First-principles data

crystal; symmetry; functional; bulk modulus [GPa]; measured
ScTi2V3Ga3C3; Cmc21; r²SCAN; 155; -
γ′-V2O5; -; r²SCAN+U; 30; V2O5 (Pmmn): bulk modulus = 50 GPa
In2Se2S; I41md; r²SCAN+rVV10; 20; -
Zn8In3Ga5O20; P63/mmc; r²SCAN; 175; -